{"compound": "alpha-quartz SiO2", "space_group": "P3221", "system": "Br on O's site, net spin 0 μB at charge +1 and 1 μB at charge 0", "method": "HSE06", "remark": "from an extrapolated curve; such values missed their lab check", "relaxation energy (charge 0, from the geometry of charge +1) [eV]": 4.07}
{"compound": "an adlayer of N(CH3)2 on Si-terminated tetragonal MoSi2(112)", "system": "1.24 nm² cell", "method": "rev-vdW-DF2", "remark": "the surface itself rearranges; a forced packing, past saturation", "work function (7.3 per nm²) [eV]": 3.18, "mean Bader charge per adsorbate (7.3 per nm²) [e]": -0.76}
{"compound": "interstitial O at the coincidence interface of tetragonal MoSi2(110) with Ti(0001)", "system": "0.71 nm² of interface per solute atom, supercell with 4:9 surface cells, rotation angle 0.1°, in-plane strains in Ti of 2.8% and 2.5%", "method": "r2SCAN", "remark": "not checked against measurements; an idealized interface, with no sites tried inside the Ti; the conductor would break within itself first", "free-surface segregation energy from an interstitial site in bulk MoSi2 (negative if bound) (solute on the MoSi2 fracture surface) [eV]": -4.77}
{"compound": "tantalum nitride", "space_group": "P6̄m2", "system": "Ag diffusing by the vacancy mechanism, on the N sublattice, in a pair with one N vacancy", "method": "HSE06 on r2SCAN geometries", "remark": "not checked against measurements; an upper bound; a hybrid on so coarse a k-mesh is unreliable in a metal; activation energies built on it missed their lab check", "migration barrier (within the (001) plane) [eV]": 4.06}
{"compound": "HfO₂ (polar orthorhombic Pca2₁) doped with Y on 12.5% of the cation sublattice and charge-balanced by vacancies on 3.12% of O sites", "system": "biaxially strained (0%) (111) film, one Hf₂₈Y₄O₆₂ special quasi-random supercell, monodomain state, direction 1 the long axis and direction 3 the polar axis, with P measured from fluorite", "method": "r2SCAN+rVV10", "remark": "not checked against measurements", "piezoelectric constant d33,f of a clamped film (along its normal) [pm/V]": -0.38}
{"compound": "4H-silicon carbide", "space_group": "P6₃mc", "system": "interstitial Fe atom, ground-state structure at each charge state q", "method": "HSE06", "remark": "not checked against measurements", "transition level above the valence band top at a hydrostatic volume change of -1.5% (+1/0) [eV]": 1.968, "transition level above the valence band top at a hydrostatic volume change of +1.5% (+1/0) [eV]": 1.950, "transition level above the valence band top at -2% biaxial strain in the (001) plane (+1/0) [eV]": 1.869, "transition level above the valence band top at +2% biaxial strain in the (001) plane (+1/0) [eV]": 1.849, "transition level above the valence band top at -1% strain under uniaxial stress along [100] (+1/0) [eV]": 1.889, "transition level above the valence band top at +1% strain under uniaxial stress along [100] (+1/0) [eV]": 1.919}
{"compound": "the gas-phase reaction Sn(iPr)(NMe2)3 + H2O → Sn(NMe2)3(OH) + C3H8", "method": "ωB97M-V//PBE0-D3(BJ)", "remark": "not checked against measurements", "reaction enthalpy at 298 K [kJ/mol]": -44.8, "Gibbs energy of reaction at 298 K and 1 bar [kJ/mol]": -55, "Gibbs energy of reaction at 500 K and 1 bar [kJ/mol]": -63, "Gibbs energy of reaction at 700 K and 1 bar [kJ/mol]": -72}
{"compound": "one Ni atom on a free-standing 1H-MoTe₂ monolayer with a top-bottom Te vacancy pair at the closest possible separation", "method": "rev-vdW-DF2 on r2SCAN+rVV10 geometries", "remark": "the same calculation in r2SCAN+rVV10 missed its lab check", "binding energy (at its deepest site, against the free atom, positive if bound) [eV]": 4.08, "energy relative to the free atom (at the transition state for passing through) [eV]": -3.30}
{"compound": "V_O filled by two H in amorphous In-Ga-O, In:Ga = 1:5", "system": "Fermi level at the CB minimum, reservoirs ½O₂ and ½H₂", "method": "HSE06", "remark": "a learned potential made the glass; not checked against measurements", "standard deviation over sites of the formation energy (charge +2) [eV]": 0.54, "standard deviation over sites of the formation energy (charge 0) [eV]": 0.21}
{"compound": "the 180° domain wall on (10-10) in wurtzite GaN", "system": "the zigzag inversion boundary IDB*, at -4% biaxial strain across the polar axis", "method": "HSE06 on r2SCAN+rVV10 geometries", "remark": "not checked against measurements", "wall energy [mJ/m²]": 383.2, "barrier for the whole wall to move one step [mJ/m²]": 785.3}
{"compound": "dissociative attachment of a free electron to an isolated HF molecule to form F⁻ and H", "method": "r2SCAN-D4//ωB97X-D3(BJ)", "remark": "not checked against measurements", "thermochemical threshold energy at 0 K [eV]": 2.40}
{"compound": "gaseous SO2(OH)", "system": "name: hydroxodioxosulfur", "method": "ωB97M-V//ωB97X-D3(BJ)", "O 2p share of the extra electron's orbital in the relaxed anion [%]": 63, "S 3p share of the extra electron's orbital in the relaxed anion [%]": 16, "S 3s share of the extra electron's orbital in the relaxed anion [%]": 12, "share of the extra electron's orbital in the relaxed anion that lies outside the free atoms' occupied shells [%]": 6, "root-mean-square radius of the extra electron's orbital in the relaxed anion [Å]": 1.6}
{"compound": "gaseous Sn(dmae)2", "system": "from the crystal with space group Aea2, 2 formula units per primitive cell", "method": "rev-vdW-DF2", "dipole moment [D]": 0.29, "lowest harmonic wavenumber [cm-1]": 41, "mean Sn-O bond length [Å]": 2.093, "mean Sn-N bond length [Å]": 2.528}
{"compound": "Sc-doped monoclinic Hf₀.₅Zr₀.₅O₂ (P21/c) with Sc on 6.25% of cation sites and charge-compensating vacancies on 1.56% of O sites", "system": "film constrained in plane to the (111) net of the polar phase, biaxially strained by 0%, own lowest-energy orientation, alloy modeled by one Hf₁₅Zr₁₅Sc₂O₆₃ SQS", "method": "r2SCAN+rVV10", "remark": "not checked against measurements; the monoclinic phase is strongly distorted", "energy relative to the polar Pca21 film [meV per formula unit]": 43.3}
{"compound": "InMe3 adsorbed on hydroxylated bixbyite Y2O3(111), with 3.1 bridging OH per nm²", "system": "adsorbed as the whole molecule, 0.52 per square nanometre", "method": "rev-vdW-DF2//r2SCAN+rVV10", "remark": "not checked against measurements", "adsorption energy (negative if bound) [eV]": -1.57}
{"compound": "bare (101̄0) facet of hexagonal wurtzite ZnO", "system": "surface Zn atom (bonded to 3 O, and to Cl of the adsorbate; level with the adsorbate-free surface's top heavy atom; one of 3 alike) beside the adsorbed product of the step MoO2Cl* → MoO2* + Cl* (earlier: MoO2Cl2 dissociates at its bond to Cl), adsorbate coverage of 0.75 per nm²", "method": "HSE06 ΔSCF on r2SCAN+rVV10 geometries", "remark": "its lab check passed, but had no case like this; the product may have lower forms", "core-level Zn 2p3/2 binding-energy shift (relative to the substrate's own line) [eV]": 0.63}
{"compound": "H interstitial in 3:1:1 (In:Ga:Zn) amorphous In-Ga-Zn oxide", "system": "independent structural model 4 with 168 atoms", "method": "HSE06 + transition-state theory with r2SCAN prefactors", "remark": "a learned potential made the glass; the activation energy is too high, to judge by measurements", "activation energy of the defect's diffusivity (charge +1, 100 to 400 °C) [eV]": 1.07, "log10 of the diffusivity's Arrhenius prefactor in cm²/s (charge +1, 100 to 400 °C)": -2.2}
{"compound": "breakdown of Ti(NH₃)F already adsorbed on N/Ti-terminated TiN(100) into TiF* and NH₃*", "method": "harmonic transition-state theory on rev-vdW-DF2", "remark": "this method missed its lab check on barriers; a lower minimum than the products' lies just after the saddle", "log10 of the backward rate constant in s⁻¹ (300 °C, per site at unit coverages)": 10.6}
{"compound": "clean NiAl(110) surface", "system": "O atom (bonded to C, and to Al of the surface; one of 2 alike) of intact adsorbed Cr(CO)6, adsorbate coverage of 1.08 per nm²", "method": "r2SCAN+rVV10", "remark": "at best metastable, as a reacted form is lower", "bond length O-C [Å]": 1.24, "bond length O-Al (to the surface) [Å]": 1.97, "height above the adsorbate-free surface's top heavy atom [Å]": 2.0}
{"compound": "gas-phase electron-impact dissociative ionization GeF₂Br₂ + e⁻ → F⁺ + GeFBr₂ + 2e⁻", "method": "r2SCAN-D4//ωB97X-D3(BJ)", "remark": "not checked against measurements", "thermochemical threshold energy at 0 K [eV]": 22.49}
{"compound": "overlayer of CN on Al-terminated Al₃Ti(110)", "system": "1.4 nm² surface supercell", "method": "rev-vdW-DF2", "remark": "not checked against measurements; the surface itself rearranges; lies above a mixture of thinner and denser layers in rev-vdW-DF2", "mean formation energy per adsorbate (5.7 per nm², against CH4(g), NH3(g) and H2(g)) [eV]": 1.98}
{"compound": "bare C54 TiSi₂(001) surface", "system": "reaction [C5H7O2]* + Hf(NMe2)4 → NMe2* + [C5H7O2]Hf(NMe2)3* (Hf(NMe2)4 = tetrakis(dimethylamido)hafnium) at a full inhibitor layer of acetylacetone (enol) (bound by Hacac → C5H7O2* + H*; 2.6 per nm²), 1.57 nm² surface unit cell", "method": "r2SCAN+rVV10", "remark": "not checked against measurements; from a constrained structure, not a true saddle; the slab has a lower form", "transition-state energy (relative to the separated reactants) [eV]": 1.25, "activation barrier (from the adsorbed state) [eV]": 1.86}
{"compound": "gaseous 1-C4H8", "system": "name: 1-butene", "method": "CCSD(T)//ωB97X-D3(BJ)", "vertical ionization energy [eV]": 9.92, "adiabatic ionization energy [eV]": 9.55}
{"compound": "ordered Sc₀.₁₂₅Al₀.₈₇₅N", "space_group": "Cm", "system": "interstitial C atom, alloy with an ordered atomic arrangement", "method": "DD-RSH-CAM", "remark": "a lower state may be missing; this method missed its lab check", "transition level above valence band (+1/0) [eV]": 3.35, "transition level below conduction band (+1/0) [eV]": 2.66, "transition level above valence band (0/-1) [eV]": 4.13, "transition level below conduction band (0/-1) [eV]": 1.88, "transition level above valence band (-1/-2) [eV]": 4.65, "transition level below conduction band (-1/-2) [eV]": 1.36}
{"compound": "Al₂O₃(0001) (α phase, clean surface)", "system": "C atom (bonded to 3 H and C; one of 2 alike) of intact adsorbed GaEt3, adsorbate coverage of 0.73 per nm²", "method": "HSE06 ΔSCF on r2SCAN+rVV10 geometries", "remark": "not checked against measurements; at best metastable, as a reacted form is lower", "core-level C 1s binding-energy shift (relative to C bonded to 3 H and C in gaseous GaEt3) [eV]": -0.59}
{"compound": "aqueous conversion of [Mg(HPO4)(H2O)5] (octahedral, singlet, ligand bound by 1 phosphoryl O, protonated at phosphoryl O) to [Mg(HPO4)(H2O)4] (trigonal bipyramidal, singlet, ligand bound by 1 phosphoryl O, protonated at phosphoryl O)", "system": "balanced by liquid water; ligand, in any protonation state: phosphate", "method": "ωB97M-V/SMD//B3LYP-D4 with no outer waters", "remark": "not checked against measurements", "standard Gibbs energy change at 25 °C [kJ/mol]": 17.3}
{"compound": "vacuum-separated ZrO₂ (010) slab containing 6 cation layers and constructed from the monoclinic structure (space group P21/c)", "system": "under -3% biaxial strain, clean surfaces", "method": "r2SCAN on r2SCAN+rVV10 geometries", "remark": "not checked against measurements", "surface energy (mean of both faces, relative to the equally strained crystal) [J/m²]": 1.41, "energy relative to the bulk monoclinic (P21/c) phase without strain [meV per cation]": 432.3, "energy of the equally strained crystal that it was cut from relative to the bulk monoclinic (P21/c) phase without strain [meV per cation]": 63.2, "magnitude of the difference between its faces' vacuum levels [eV]": 0.00}
{"compound": "amorphous mixed oxide of indium, gallium and zinc in the atomic proportions 4:2:3", "system": "Zn atom (neighbours O at 1.90, 1.97, 2.00 and 2.06 Å; nearest metal Zn at 3.18 Å; 2.22 Å from the defect) at interstitial H (charge +1; as a hydroxyl; nearest metals Zn at 2.2 Å, Zn at 2.6 Å, In at 2.6 Å, In at 2.7 Å and In at 2.8 Å)", "method": "HSE06 on r2SCAN geometries", "remark": "such values missed their lab check; a learned potential made the glass", "quadrupole coupling C_Q of ⁶⁷Zn [MHz]": 18.8, "field-gradient asymmetry η": 0.56}
{"compound": "amorphous WO₃ with 4.1 × 10¹⁴ OH/cm² (model of W native oxide)", "system": "reaction O-H* + Hf(OtBu)4 → O-Hf(OtBu)3* + tBuOH (Hf(OtBu)4 = tetrakis(tert-butoxo)hafnium), 1.46 nm² supercell, gas pressure 10 Pa", "method": "transition-state theory on rev-vdW-DF2//r2SCAN+rVV10", "remark": "this method missed its lab check on sticking probabilities; an upper limit; no saddle was found; one patch of a glass that a learned potential made", "log10 of the net rate per site in s⁻¹, ignoring competing reactions (150 °C)": 4.1, "log10 of the net rate per site in s⁻¹, ignoring competing reactions (250 °C)": 4.0, "log10 of the net rate per site in s⁻¹, ignoring competing reactions (350 °C)": 4.0, "log10 of the net rate per site in s⁻¹, ignoring competing reactions (450 °C)": 3.9}
{"compound": "gas-phase dissociative ionization e⁻ + AlCpCl → AlCl + Cp⁺ + 2 e⁻", "method": "B2GP-PLYP-D3(BJ)//ωB97X-D3(BJ)", "remark": "not checked against measurements", "thermochemical threshold energy at 0 K [eV]": 9.78}
{"compound": "InGaZnO₄ in a low-density amorphous state at 4.75 g/cm³", "system": "O atom (neighbours Ga at 1.91 Å (which has 4 O), Zn at 2.07 Å (4 O), Zn at 2.09 Å (4 O), Zn at 2.12 Å (4 O)), defect-free, melt-quenched sample 1, broadened by 1 eV, energy scale aligned to the experimental peak of ZnO", "method": "LAK with a full core hole on r2SCAN geometries", "remark": "such values missed their lab check; a learned potential made the glass", "onset of the O K-edge absorption (where the cross-section reaches 0.25 Mb) [eV]": 531.88, "centroid of the O K-edge absorption (over 528 to 548 eV) [eV]": 538.17, "peak energy of the O K-edge absorption (1st of 2 peaks) [eV]": 533.9, "peak energy of the O K-edge absorption (2nd of 2 peaks) [eV]": 538.9}
{"compound": "zinc selenide", "space_group": "F4̄3m", "system": "APB on (110), after lateral sliding from ideal registry, at +3% strain along the plane normal, accounting for work done against the constant tensile load", "method": "r2SCAN", "remark": "not checked against measurements", "fault energy [mJ/m²]": 1887}